DFT results

Crystal, Case, Theory, Remark, "Lowest principal value of the force dipole tensor at defect charge q = -2, Fermi level at the top of the valence band (positive when it dilates the crystal) [eV]", "Intermediate principal value of the elastic dipole tensor (positive = expansive) for charge state -2, Fermi level at the VBM [eV]", "Elastic dipole tensor, max. principal value (q = -2, E_F at VBM, > 0 for expansion) [eV]"
monoclinic hafnium(IV) oxide, "Ba_Hf-Ta_Hf associate, energetically preferred configuration in each charge state", DD-r2SCAN, the supercell may bias an open shell's anisotropy; not checked against measurements, 15.2, 24.3, 35.7